| compound | symmetry | case | method | remark | result | observed |
|---|---|---|---|---|---|---|
| 2H-WTe2 | P63/mmc | sheet, 4 layers | rev-vdW-DF2 | doubtful | hole effective mass (harmonic mean over directions) 0.419 m_0 | - |
| TaWN2 | Cm | - | DFT-PBEsol | - | E_f -0.52 eV/atom | - |
| γ-Ge3N4 | Fd-3m | substitutional In impurity at the Ge site (InGe) (4-fold site), substituted fraction x = 1/12 | DFT-PBEsol | doubtful: it includes the strain energy of another functional's geometry | substitutional energy 2.13 eV | - |
| Na2CoGaO4 | C2/m | (010) surface, 7.3 Å film | vdW-DF-cx | doubtful: the gap is so narrow that the bands may be crossed or inverted | calculated band gap 0.02 eV | - |
| Zn2STe | R3m | (11-20) surface, 4.1 Å film | PBE+D3 | - | calculated band gap 3.10 eV | bulk ZnS0.5Te0.5 (alloy): band gap = 2.36 eV |
| ordered PtS0.5Se1.5 | P2/m | sheet, 1 layer thick | PBE+D3(BJ) | - | electron affinity χ 4.53 eV | - |
| orthorhombic PdSi | - | (001) surface plane, 6.2 Å thick film | DFT-PBE | - | ⟨d_NN⟩ 2.439 Å; slab thickness d between the centres of the outermost atoms 5.032 Å; shortest interatomic distance d_min 2.433 Å | - |
| LaNi2P2 | I4/mmm | - | DFT (LDA) | - | DOS near E_F (about ±0.2 eV) 0.408 states/eV per atom | - |
| Li3Cl2I | I4/mmm | (110) surface plane, 11.0 Å thick film | DFT-r2SCAN | - | slab thickness d between the centres of the outermost atoms 9.218 Å | - |
| MoSeTe | - | sheet | DFT-PBEsol | doubtful | electron affinity χ 4.14 eV | - |
| Ge2PBr | Pmn21 | sheet, 1 layer thick | rev-vdW-DF2 | - | energy of cleavage 0.28 J m-2 | - |
| In2AuSb3 | Imm2 | (010) surface, 7.0 Å film | DFT-PBEsol | - | calculated band gap 0.00 eV | - |
| TiO2-II | Pbcn | substitutional Cl impurity at the O site (ClO), substituted fraction x = 1/16 | DFT-r2SCAN | - | net magnetic moment of the simulation cell (spin only) 1 Bohr magnetons; largest atomic spin magnetic moment 0.296 Bohr magnetons | - |
| chalcopyrite MgSnAs2 | I-42d | (110) surface, 6.5 Å film | PBE+D3 | - | VBM depth below vacuum 5.08 eV | - |
| ZrSi2 | Cmcm | (110) surface, 14.3 Å film | DFT-r2SCAN | - | WF 3.04 eV | ZrSi2 (Cmcm): work function = 3.95 eV |
| TaCo3 | - | (0001) film, thickness ≈ 10 Å, Ag substituted for the outermost Co | DFT-r2SCAN | - | DOS near E_F (about ±0.2 eV) 0.484 states/eV per atom; spin polarization near E_F -26.60 %; largest atomic spin magnetic moment 1.007 Bohr magnetons | - |
| rock salt CsCl | - | (001) surface plane, 13.8 Å thick film | DFT-PBEsol | - | calculated band gap 4.73 eV | bulk CsCl (Pm-3m): band gap = 8.3 eV |
| WVSe4 | - | sheet | DFT-PBEsol | doubtful | DOS near E_F (about ±0.4 eV) 0.488 states/eV per atom; spin polarization near E_F -15.08 % | - |
| zinc blende Si0.5Ge0.5 | - | (110) surface plane, 3.9 Å film with H-terminated surfaces | rSCAN | - | electron affinity χ 2.77 eV | - |
| T2-MgAl2C2 | - | substitutional Ag impurity at the Mg site (AgMg), substituted fraction x = 1/9 | DFT-HSE06 | - | calculated E_LUMO − E_HOMO 0.000 eV | - |
| Al4AsP3O16 | I-4 | - | DFT-PBE | doubtful: it includes the strain energy of another functional's geometry | excess enthalpy over a mechanical mixture of I-4 AlAsO4 and I-4 AlPO4 2.197 meV/atom | - |
| antifluorite K2O | Fm-3m | (110) surface, 4.5 Å film | DFT-PBEsol | - | surface energy σ 0.29 J m-2 | - |
| 4H-SnS2 | - | sheet, 4 layers thick | PBE+D3(BJ) | doubtful | VBM depth below vacuum 6.60 eV | SnS2 (P-3m1): ionisation energy = 6.54 eV |
| BiSbSe2Te | C2/m | sheet, 1 layer thick | PET-OMAD-S+D3(BJ) (machine-learned potential) | - | energy of cleavage 0.69 J m-2 | - |
| Ti3Mo5N8 | Pmm2 | substitutional H impurity at the N site (HN) (site 4 of 4), with 6.25% hydrogen | DFT-PBE | - | DOS near E_F (about ±0.4 eV) 0.387 states/eV per atom | - |
| ordered Sn0.5Si0.25Ge0.25 | Imm2 | (110) surface plane, 12.4 Å film with H-terminated surfaces | optB86b-vdW | - | VBM depth below vacuum 4.77 eV | - |
| A15 V3Ga | - | - | DFT-PBE | - | largest atomic spin magnetic moment 0.202 Bohr magnetons | - |
| Ag2AuSn | P3m1 | substitutional Cd impurity at the Ag site (CdAg) (next to 9 Ag and 3 Sn), with 5.56% cadmium | DFT-PBE | - | DOS near E_F (about ±0.4 eV) 0.351 states/eV per atom | - |
| MnFe2Pd2Ni7 | Pm | substitutional Al impurity at the Ni site (AlNi) (site 5 of 7), with 14.3% aluminum | DFT-PBE | - | DOS near E_F (about ±0.4 eV) 0.844 states/eV per atom; spin polarization near E_F -45.33 %; net magnetic moment of the simulation cell (spin only) 13.34 Bohr magnetons; largest atomic spin magnetic moment 3.522 Bohr magnetons | - |
| HfSiO4 | I41/amd | (110) surface, 9.3 Å film | DFT-PBEsol | - | calculated band gap 4.51 eV | bulk HfSiO4 (amorphous): band gap = 6.0 eV |
| ordered GaP0.6As0.4 | R3m | - | MACE-MPA-0 (machine-learned potential) | - | lowest optical phonon frequency at Γ (imaginary shown as negative) 49.34 cm⁻¹ | - |
| Bi3SbTe6 | P1 | - | r²SCAN+D3(BJ) | - | unit-cell edge length a 4.363 Å; lattice parameter b 7.564 Å; c-axis length 10.75 Å | - |